Simulation summary

Formula & Space group & Functional & Result \\
\hline
RbPdF$_{5}$ & Imma & r2SCAN shifted to the HSE06 gap & long-wavelength limit of the optical refractive index n$_{∞}$ 1.70; electronic dielectric constant 2.88; index of refraction at 589 nm 1.78; optical birefringence (λ → ∞) 0.044; birefringence Δn at 589 nm 0.106; threshold energy for direct absorption of 1 per micrometer 2.87 eV \\
PrNdZn$_{2}$Sb$_{2}$O$_{2}$ & P4mm & r2SCAN shifted to the HSE06 gap & long-wavelength limit of the optical refractive index n$_{∞}$ 3.20; electronic dielectric constant 10.3; index of refraction at 589 nm 3.73; optical birefringence (λ → ∞) 0.168; birefringence Δn at 589 nm 0.347; threshold energy for direct absorption of 1 per micrometer 2.62 eV \\
YAcBi$_{2}$O$_{6}$ & R3 & r2SCAN shifted to the HSE06 gap+SOC & long-wavelength limit of the optical refractive index n$_{∞}$ 2.24; electronic dielectric constant 5.01; index of refraction at 589 nm 2.34; optical birefringence (λ → ∞) 0.034; birefringence Δn at 589 nm 0.049; ν$_{d}$ 16 \\
Ba2CoCl6 & P21/c & r2SCAN+U+rVV10 shifted to the HSE06 gap & long-wavelength limit of the optical refractive index n$_{∞}$ 1.81; electronic dielectric constant 3.28; index of refraction at 589 nm 1.84; optical birefringence (λ → ∞) 0.010; birefringence Δn at 589 nm 0.011; ν$_{d}$ 42 \\
Mg$_{14}$FeVO$_{16}$ & P4/mmm & r2SCAN+U shifted to the HSE06 gap & long-wavelength limit of the optical refractive index n$_{∞}$ 1.75; electronic dielectric constant 3.06; index of refraction at 589 nm 1.77; optical birefringence (λ → ∞) 0.017; birefringence Δn at 589 nm 0.021; ν$_{d}$ 54 \\
C$_{16}$H$_{17}$NO$_{5}$S & P-1 & r2SCAN+rVV10 shifted to the HSE06 gap & long-wavelength limit of the optical refractive index n$_{∞}$ 1.73; electronic dielectric constant 3.00; index of refraction at 589 nm 1.78; optical birefringence (λ → ∞) 0.214; birefringence Δn at 589 nm 0.255; ν$_{d}$ 17 \\
NaLiSiF6 & P312 & r2SCAN shifted to the HSE06 gap & long-wavelength limit of the optical refractive index n$_{∞}$ 1.34; electronic dielectric constant 1.80; index of refraction at 589 nm 1.35; optical birefringence (λ → ∞) 0.005; birefringence Δn at 589 nm 0.005; ν$_{d}$ 150 \\
Ba4HfRu3O12 & R-3m & r2SCAN shifted to the HSE06 gap & long-wavelength limit of the optical refractive index n$_{∞}$ 2.85; electronic dielectric constant 8.11; index of refraction at 589 nm 2.03; optical birefringence (λ → ∞) 1.155; birefringence Δn at 589 nm 0.234; threshold energy for direct absorption of 1 per micrometer 1.43 eV \\
Li$_{3}$FeIn$_{2}$O$_{6}$ & C2/m & r2SCAN+U shifted to the HSE06 gap & long-wavelength limit of the optical refractive index n$_{∞}$ 1.95; electronic dielectric constant 3.81; index of refraction at 589 nm 2.00; optical birefringence (λ → ∞) 0.092; birefringence Δn at 589 nm 0.103; ν$_{d}$ 26 \\
RbAgH$_{2}$Br$_{4}$ & I222 & r2SCAN+rVV10 shifted to the HSE06 gap & long-wavelength limit of the optical refractive index n$_{∞}$ 1.82; electronic dielectric constant 3.32; index of refraction at 589 nm 1.86; optical birefringence (λ → ∞) 0.204; birefringence Δn at 589 nm 0.225; ν$_{d}$ 30 \\
Cs$_{3}$NaU$_{3}$S$_{8}$ & R-3m & r2SCAN+rVV10 shifted to the HSE06 gap & long-wavelength limit of the optical refractive index n$_{∞}$ 2.24; electronic dielectric constant 5.04; index of refraction at 589 nm 2.60; optical birefringence (λ → ∞) 0.352; birefringence Δn at 589 nm 0.771; threshold energy for direct absorption of 1 per micrometer 2.39 eV \\
Cs$_{4}$CdU$_{3}$O$_{12}$ & Im-3m & r2SCAN shifted to the HSE06 gap+SOC & long-wavelength limit of the optical refractive index n$_{∞}$ 2.08; electronic dielectric constant 4.33; index of refraction at 589 nm 2.15; ν$_{d}$ 20; threshold energy for direct absorption of 1 per micrometer 3.34 eV; calculated offset of the absorption onset above the band gap 0.22 eV \\